DFT results

crystal	space group	system	method	remark	result
electron-induced loss of a singly charged chlorine cation from gas-phase Zr(SiCl$_{3}$)Cl$_{3}$ leaving neutral Zr(SiCl$_{3}$)Cl$_{2}$ and 2 free electrons	-	-	r2SCAN-D4//ωB97X-D3(BJ)	not checked against measurements	thermochemical onset at 0 K 17.64 eV
a-HfO$_{2}$ (6.7 OH/nm²)	-	tricarbonyl(trimethylenemethane)ruthenium adsorbed on a full inhibitor layer of aniline (bound by aniline + OH* → C6H6N* + H2O; 4.2 per nm²), 10 Pa gas pressure, 1.19 nm² cell	transition-state theory on ωB97M-V//r2SCAN+rVV10	not checked against measurements; one patch of a glass that a learned potential made; with estimated vibrations	log10(θ) at adsorption-desorption equilibrium for the intact molecule, 250 °C, reactions ignored -9.4
clean InN(0001)-2×2 with In adatoms	-	reaction H2(g) → H* + H* (dissociative adsorption; H goes to the In adatom and H to the In rest atom) at an adatom and the nearest rest atom (bare In and bare In), 1.30 nm² cell	r2SCAN+rVV10	the path was followed in a higher electronic state	zero-point correction to ΔE$_{rxn}$, from the separated reactants to the product 0.06 eV
Cu(111) (clean surface)	-	reaction C2H3O2* + H2 → AcOH + H* at a full inhibitor layer of acetic acid (bound by AcOH → C2H3O2* + ½ H2; 6.7 per nm²), A = 1.48 nm² per cell	rev-vdW-DF2//r2SCAN+rVV10	r2SCAN+rVV10 missed its lab check on layers' densities and losses	E(separated products) − E(separated reactants), with the surface annealed 0.46 eV
amorphous SiO$_{2}$ with a surface OH density of 4.1 nm⁻²	-	band of the skeletal bend at CH bonded to two C and Hf (mixed with the skeletal bend at Hf bonded to five C, two N and O; bend of CH bonded to two C and Hf; the higher in wavenumber of 2 such; 2 modes per cell) at the reacting site before the step O-H* + O-Hf(C5H5)(NMe2)2* → (O)2Hf(C5H5)(NMe2)* + HNMe2 (earlier: HfCp(NMe2)3 binds at O-H and loses NMe2 as HNMe2), in-plane cell area of 1.5 nm²	rev-vdW-DF2	such values missed their lab check in r2SCAN+rVV10; one small patch, and a learned potential made the glass	intensity-weighted average harmonic wavenumber 836 cm-1
hydrogenated amorphous silicon nitride (a-SiN:H, 20 at.% H, Si$_{44}$N$_{62}$H$_{26}$ supercell)	-	one Xe atom, at the bottleneck of one cell, in a ring of 7 Si and 7 N atoms, centered 1.71 Å from the nearest atom of the unperturbed glass, shortest contact Xe–H 2.51 Å	r2SCAN+rVV10	not checked against measurements; the glass is a bond-switching model; bonds of the glass change	bottleneck energy of the easiest permeation path through the glass, relative to the permeant in vacuum 5.93 eV; diffusion energy barrier ΔE$_{diff}$ (top of the easiest pathway through the glass, with the lowest-energy site as zero) 4.58 eV; zero-point energy correction to the permeation barrier 0.02 eV
substitutional aluminum on an hafnium site in a-Hf$_{41}$Si$_{11}$N$_{48}$	-	averaged over the different sites	RPBE on r2SCAN geometries	not checked against measurements; a learned potential made the glass; some hops end in hardly any well; sites were chosen for an easy hop of the host's atom	E$_{m}$ (hop into adjacent Hf vacancy) 0.62 eV
cubic PdAl$_{2}$ intermetallic	Fm$\bar{3}$m, #225	-	RPBE + Boltzmann transport	the same calculation in r2SCAN missed its lab check	electron mean free path at 295 K, ρλ/ρ$_{ph}$ 11.9 nm; current-weighted mean electron scattering length λ$_{mfp}$ at 295 K 12.6 nm
gas-phase dissociative electron attachment e⁻ + GeCl(NMe2) → GeCl + NMe2⁻	-	-	r2SCAN-D4//ωB97X-D3(BJ)	not checked against measurements	thermochemical onset at 0 K 2.77 eV
SiH$_{2}$* decomposition to SiH* + H* over Co/Si-terminated CoSi(100) with 12.8 atoms/nm² of predeposited silicon	-	in-plane cell area 1.17 nm²	r2SCAN+rVV10//rev-vdW-DF2	the same calculation in rev-vdW-DF2 missed its lab check on clean surfaces' barriers; the surface itself rearranges; the slab's lower magnetic state isn't used	forward activation barrier from the adsorbed reactant 1.11 eV; E$_{TS}$(covered) − E$_{TS}$(clean), both relative to the gas phase 1.69 eV
wurtzite GaN	P63mc	Re on Ga's site, net spin 1 μB at charge +3 and 2 μB at charge +2	DFT-HSE06	such energies were too low in their lab check	vertical emission energy for recombination of a conduction band electron with the defect in charge state +3 2.12 eV; vertical optical transition energy for hole ionization at q = +3 1.09 eV
hydroxylated β-Ga$_{2}$O$_{3}$(010) at a terminal OH coverage of 5.8 nm⁻² and a bridging OH coverage of 5.8 nm⁻²	-	N atom (in C6H6N; bonded to H and C, and to Ga of the surface) of the adsorbed product of the step OH* + aniline → NHPh* + H2O, at a coverage of 0.73/nm²	r2SCAN+rVV10	the product may have lower forms	N–H bond length 1.01 angstrom; N–C bond length 1.38 angstrom; N(adsorbate)-Ga(surface) bond distance 1.88 angstrom; height above the topmost non-hydrogen atom of the adsorbate-free surface -0.1 angstrom